Task: estimate the BLYP result for neutral antisite Ge on the C sublattice (next to 4 Si) in GeSiC2 (space group No. 156) (supercell size: 32 atoms, reference: pure elements) (remark: doubtful: it includes the strain energy of another functional's geometry).
Answer: formation energy 5.89 eV

Task: estimate the LDA result for a neutral Ga self-interstitial in InGa2As3 (space group No. 1) (supercell size: 24 atoms, reference: pure elements) (remark: doubtful: it includes the strain energy of another functional's geometry).
Answer: formation energy 2.00 eV